DFT results

Ca2Pd2Ge [Fdd2], +0.5% biaxial strain in the (100) plane by DFT-PBE -> DOS near E_F (about ±0.2 eV) 0.331 states/eV per atom
HgBa₂B₂O₆ [R3̄m] by DFT-PBE -> V/N 14.7 A^3/atom
InAlPAs [Pmm2], +1.5% shear strain between [100] and [001] by PBE0 -> calculated electronic band gap 2.50 eV
Ag₃Ca [I4/mmm] by DFT-PBEsol -> ΔE_f -0.18 eV per atom
PtRb₂C₂ [P3̄m1], on the lattice of K2PtC2 by PW91 -> calculated electronic band gap 1.25 eV
PdNa₂H₂ [I4/mmm] by rSCAN (remark: doubtful: it includes the strain energy of another functional's geometry) -> ΔE_f -0.33 eV per atom
FeTiO₃ [R3c] by DFT-HSE06 -> largest atomic spin magnetic moment 3.706 Bohr magnetons [expt.: FeTiO3 (R-3): ordered moment = 4 μB (for Fe, approximate, neutron diffraction)]
As3Se2S [P-3m1] by PBE+D3(BJ) -> calculated electronic band gap 0.00 eV
PbO (lead monoxide), two-dimensional structure, +2.4% uniaxial strain in its plane, at right angles to a shortest lattice vector by DFT-r2SCAN -> electron affinity χ 1.78 eV
MoWSSe₃ [P3m1] by PET-MAD-S 1.6+D3(BJ) (machine-learned potential) -> V/N 19.9 A^3/atom
ordered AlAs₀.₅Sb₀.₅ [P3m1] by MACE-MPA-0 (machine-learned potential) (remark: without LO-TO splitting) -> highest Γ-point phonon frequency 334 cm^-1
SnN [Fm3̄m] by DFT (LDA) -> calculated electronic band gap 0.00 eV